DFT results

Calculations on SnHgSe2 (P63mc) with HSE06 (remark: doubtful: it includes the strain energy of another functional's geometry) yield an E_f of -0.22 eV per atom.
Calculations on Sn2TiSe6 (#12) with rev-vdW-DF2 yield an E_f of -0.53 eV per atom.
Calculations on KGaAsH (#156) with LDA yield an E_f of -0.43 eV per atom.
Calculations on BaSr3Cd2Sb4 (#8) with r2SCAN yield an E_f of -1.03 eV per atom.
With OFR2, we obtain for Ti4MoIr3 (#139) (remark: doubtful: it includes the strain energy of another functional's geometry) an E_f of -0.82 eV per atom.
With rev-vdW-DF2, we obtain for TaIrSi (F-43m) an E_f of -0.69 eV per atom.
With vdW-DF3-opt1, we obtain for SnGeSe3 (R-3) an E_f of -0.19 eV per atom.
With PET-MAD-S 1.6+D3(BJ) (machine-learned potential), we obtain for Rb2NaAgTiSe4 (#21) an E_f of -1.24 eV per atom.
With r2SCAN, we obtain for ZrTiSi (I4/mmm) an E_f of -0.81 eV per atom.
With SevenNet-l3i5 (machine-learned potential), we obtain for Cd2Si2PSbAs2 (#5) an E_f of -0.09 eV per atom.
Calculations on HgBeZn2S2Se2 (#3) with HSE06 yield an E_f of -0.75 eV per atom.
With vdW-DF2, we obtain for Cu2GaIn3 (#115) (remark: doubtful: it includes the strain energy of another functional's geometry) an E_f of 0.22 eV per atom.
With PET-OMat-S (machine-learned potential), we obtain for MgSiSe3 (#148) an E_f of -0.58 eV per atom.
Calculations on AlSnO3 (#162) with r2SCAN yield an E_f of -2.37 eV per atom.
Calculations on SrCu4P2 (R-3m) with HSE06 yield an E_f of -0.49 eV per atom.
Calculations on Ca2Pd2Zn (#71) with HSE06 (remark: doubtful: it includes the strain energy of another functional's geometry) yield an E_f of -0.76 eV per atom.
Calculations on H3OCl (#160) with RPA@r²SCAN yield an E_f of -0.87 eV per atom.
With AM05, we obtain for Ti2Zn (#194) an E_f of -0.10 eV per atom.
Calculations on Sr2TlIO6 (#146) with r2SCAN yield an E_f of -1.70 eV per atom.
Calculations on Au4Ag2ZnCd (#139) with AM05 (remark: doubtful: it includes the strain energy of another functional's geometry) yield an E_f of -0.11 eV per atom.
With HSE06, we obtain for Y3RhIn2Al3 (#189) (remark: doubtful: it includes the strain energy of another functional's geometry) an E_f of -0.79 eV per atom.
With HSE06, we obtain for InNbF6 (Fm-3m) an E_f of -2.95 eV per atom.
Calculations on Y3GaC (#221) with PBEsol yield an E_f of -0.52 eV per atom.
With HSE06, we obtain for AlInGa4P4Sb2 (#1) an E_f of -0.39 eV per atom.
With rVV10, we obtain for AgCd2BO4 (#121) (remark: doubtful: it includes the strain energy of another functional's geometry) an E_f of -1.38 eV per atom.
Calculations on CaAg5Si (#123) with SevenNet-l3i5 (machine-learned potential) yield an E_f of -0.02 eV per atom.
With rev-vdW-DF2, we obtain for Cs3RbSr2Ca2As4 (Fmm2) an E_f of -0.86 eV per atom.
Calculations on Y3SnAs4 (Pm-3m) with OFR2 (remark: doubtful: it includes the strain energy of another functional's geometry) yield an E_f of -1.23 eV per atom.
Calculations on KCdP (#194) with PBEsol+D3(BJ) yield an E_f of -0.33 eV per atom.
Calculations on TiPdAu (#107) with r2SCAN yield an E_f of -0.63 eV per atom.
Calculations on WPtCu (#107) with MACE-MPA-0 (machine-learned potential) yield an E_f of -0.02 eV per atom.
With PET-MAD-S 1.6 (machine-learned potential), we obtain for Y2AuPd (#225) an E_f of -0.92 eV per atom.